Calculated properties

Calculations on rhombohedral Ga3VO7 [R3m, No. 160] with r2SCAN yield an isochoric specific heat at 298 K of 0.539 J/(g K).

With r2SCAN, we obtain for BaAu2(SO4)4 [C2/m] an isochoric specific heat at 298 K of 0.406 J/(g K).

Calculations on orthorhombic barium difluoride [Pnma, No. 62] with r2SCAN yield an isochoric specific heat at 298 K of 0.397 J/(g K).

Calculations on rhombohedral CsNdTe2 [R-3m, No. 166] with r²SCAN+rVV10 yield an isochoric specific heat at 298 K of 0.185 J/(g K).